Crystal, Symmetry, Case, Theory, Remark, Isotropic ¹⁷⁷Hf hyperfine coupling a [MHz], Axial ¹⁷⁷Hf hyperfine coupling b (A∥ = a + 2b) [MHz]
monoclinic HfO2, P21/c, "Ta on Hf's site next to Zr on Hf's site, charge 0, spin 1/2, about C1 symmetry, nucleus: Hf with 7 O at 2.04 to 2.25 Å, 3.44 Å from the atom with the most spin", DD-PBE0 on HSE06 geometries, hardly checked against measurements for such a metal; the isotropic part lacks core polarization, 7.12, 0.27